HSE06 predicts that In_Al near the a-Al2O3/a-InGa3Zn2O8 interface (within a-Al2O3, 2.3 Å beyond interface 2, first shell of 4 O) (remark: one site in one model; this method missed its lab check) has an isotropic HFCC (17O) of the atom with the largest spin population, charge state +1 of -68.1 MHz.

HSE06 gives interstitial O near the interface of amorphous Al2O3 on bixbyite In2O3(001) (7.5 Å into the bixbyite In2O3 from interface 1, bonded to 1 In + 2 O at charge +2, bonded to 4 In at charge -2) (remark: one site in one model; the defect moves or rebonds away from this site; its depth differs with its charge; this method missed its lab check) an isotropic HFCC (17O) of the atom with the largest spin population, charge state -1 of -39.9 MHz.

HSE06 gives near-interfacial O_i defect in an a-ZrO2/a-Al2O3 stack (interface 2, depth 2.6 Å into a-Al2O3, CN(Al) = 2 and CN(O) = 1 for charge +2, CN(Al) = 3 for charge -2) (remark: one site in one model; the defect moves or rebonds away from this site; its depth differs with its charge; this method missed its lab check) an isotropic HFCC (17O) of the atom with the largest spin population, charge state -1 of -48.3 MHz.

HSE06 gives In_Hf near the a-HfO2/a-In2O3 interface (within a-HfO2, 0.4 Å beyond interface 1, first shell of 6 O) (remark: one site in one model; this method missed its lab check) an isotropic HFCC (17O) of the atom with the largest spin population, charge state 0 of -51.5 MHz.

HSE06 gives interstitial H close to the a-SiO2/(010)-oriented β-Ga2O3 interface (0.6 Å from interface 2 in a-SiO2, bonded to 1 O for q = +1 and to 1 Ga for q = -1) (remark: one site in one model; this method missed its lab check) an isotropic HFCC (17O) of the atom with the largest spin population, charge state 0 of -107.6 MHz.

HSE06 gives Si_Hf near the a-HfO2/a-In3GaZn2O8 interface (within a-In3GaZn2O8, 0.2 Å beyond interface 1, first shell of 6 O) (remark: one site in one model; this method missed its lab check) an isotropic HFCC (17O) of the atom with the largest spin population, charge state +1 of -57.1 MHz.

HSE06 predicts that near-interfacial O_i defect in an a-Al2O3/a-InGaZnO4 stack (1.5 Å into the amorphous InGaZnO4 layer from interface #2, charge-0 geometry bonded to 1 Al + 1 O, charge--2 geometry bonded to 1 Al + 2 In) (remark: one site in one model; this method missed its lab check) has an isotropic HFCC (17O) of the atom with the largest spin population, charge state -1 of -41.2 MHz.

HSE06 predicts that near-interfacial O_i defect in an a-HfO2/a-InGaZn4O7 stack (0.5 Å deep in the amorphous InGaZn4O7 measured from interface #1, number of bonds: 2 to O for charge +2 e, 2 to Hf and 1 to Zn for charge -2 e) (remark: one site in one model; its depth differs with its charge; this method missed its lab check) has an isotropic HFCC (17O) of the atom with the largest spin population, charge state +1 of -57.7 MHz.

HSE06 predicts that V_O with 2 added F near the m-HfO2(001)/a-SiO2 interface (2.5 Å from interface 1 in m-HfO2) (remark: one site in one model; this method missed its lab check) has an isotropic HFCC (17O) of the atom with the largest spin population, charge state +1 of -47.4 MHz.

HSE06 gives a gallium dangling bond back-bonded to three N atoms with an O atom added, near the interface of Al2O3 on Al0.25Ga0.75N(0001) (Ga-face Al0.25Ga0.75N(0001)/Al2O3, interface no. 1, 0.8 Å on the Al0.25Ga0.75N side) (remark: one site in one model; the passivant also bonds to other atoms; this method missed its lab check) an isotropic HFCC (17O) of the atom with the largest spin population, charge state 0 of -59.4 MHz.